Within HSE06 ΔSCF on r2SCAN+rVV10 geometries, a C atom (bonded to 2 O and C) of intact adsorbed EtCOOH on fluorinated monoclinic HfO2(-111), with 18.3 F per nm² (coverage 0.76 per nm²) (remark: its lab check passed, but had no case like this; the surface is metastable, as it has a lower form; a bond of the surface opens; less sure, as electrons probably drifted into a level that the hole pulls down) is found to have a core-level C 1s binding energy (from the vacuum level of the adsorbate-free surface, calibrated to one measured line) of 296.36 eV.
Within PBEsol ΔSCF on r2SCAN+rVV10 geometries, an F atom (in a molecule with no bond to the surface; bonded to C; one of 6 alike) of intact adsorbed hexafluoroacetylacetone (enol) on α-cristobalite SiO2(101) with 4.9 single silanols per nm² (coverage 0.61 per nm²) (remark: not checked against measurements) is found to have a core-level F 1s binding-energy shift (relative to F bonded to C in gaseous Hhfac, a mean over 6 such atoms) of -0.03 eV.